{"formula": "wurtzite GaN", "sg": "P63mc", "case": "In on Ga's site next to Mg on Ga's site, charge 0, spin 1/2, about C1 symmetry, nucleus: Ga with 4 N at 1.91 to 1.96 Å, 1.91 Å from the atom with the most spin, the highest in isotropic coupling's size of 3 such", "xc": "HSE06", "remark": "may not be the lowest state of this charge; the cell is far too small for this state; sensitive to the k-mesh", "⁶⁹Ga quadrupolar coupling constant CQ [MHz]": -11.6, "EFG asymmetry parameter η": 0.26, "spin density integrated over the atom's Voronoi cell [electrons]": -0.003, "local s-channel spin population (PAW-sphere projection) [electrons]": -0.002, "p-projected spin magnetization within the atom's PAW sphere [electrons]": -0.002, "d-orbital spin population in the atom's PAW sphere [electrons]": 0.004}